DFT results

At the RPBE level, rock-salt TiN (Fm-3m) shows a density of electronic states g(E) within roughly 0.2 eV on either side of the Fermi level of 0.442 states/eV per atom, an average electron speed at the Fermi level of 6.798 10⁵ m/s, a free-carrier plasma energy averaged over all directions of 7.489 eV and an orientationally averaged ρλ figure of merit of 6.142 10⁻¹⁶ Ω m². Experimentally, TiN (Fm-3m) has a plasma energy of 7 eV.
At the MACE-MPA-0 (machine-learned potential) level, rhombohedral TlYS2 (R-3m) shows an atomic volume of 26.6 Å3/atom.